Computed values

| formula | symmetry | system | functional | calculated smallest direct gap [eV] |
|---|---|---|---|---|
| rhombohedral ZnAlSbS | R3m, rhombohedral | - | HSE06 | 0.643 |
| orthorhombic ZrMo$_{2}$O$_{8}$ | - | -1.6% (001) biaxial strain | HSE06 | 4.778 |
| trigonal MgZn$_{5}$Se$_{4}$Te$_{2}$ | P31m, trigonal | - | HSE06 | 2.304 |
| tetragonal Al$_{2}$GeS | I$\bar{4}$2d, tetragonal | -1.5% (110) biaxial strain | AM05 | 1.343 |